According to PET-OMat-S+D3(BJ) (machine-learned potential), CsRbSb2S4 (C2) has a wavenumber of the lowest-lying optical phonon at the Brillouin zone centre (negative if imaginary) of 27.22 cm^-1. According to DFT (PBEsol), a FeCo<sub>7</sub>(11-20) slab (P-6m2) (4.9 Å thick) has a DOS within ~0.2 eV of E<sub>F</sub> of 1.227 states/eV per atom, a spin polarization near the Fermi level of -67.87 % and a largest atomic spin magnetic moment of 2.916 μB. According to DFT (PBEsol), a Cd substitutional on Mg (Cd<sub>Mg</sub>) (3-fold site) in Ca<sub>3</sub>Mg<sub>7</sub>Zn<sub>4</sub> (C2/m) (1 of 21 replaced) has a ΔE<sub>sub</sub> of -0.3 eV. At the hybrid DFT (HSE06) level, a (001)-cut slab of RaCrS<sub>2</sub> (film thickness ~9 Å, plane indexed on the ordered lattice, Te replacing the outermost S atoms) shows a VBM depth below vacuum of 5.1 eV. According to r2SCAN+rVV10, the (100) surface of SrCoSi (P4/nmm) (3.9 Å film) has a work function φ of 3.8 eV. At the DFT (PBEsol) level, a neutral Ag vacancy in Co2AuAgSn4 (P2/m) (32-atom cell) shows a DOS within ~0.4 eV of E<sub>F</sub> of 0.670 states/eV per atom. According to DFT (r2SCAN), SrNb2O6 (C2/m) (remark: doubtful) has an orientationally averaged effective hole mass (harmonic average) of 1.357 m_0. At the DFT (r2SCAN) level, a Si substitutional on P (Si<sub>P</sub>) in monazite-type bismuth phosphate (1 of 4 replaced) shows a ΔE<sub>sub</sub> of 1.4 eV.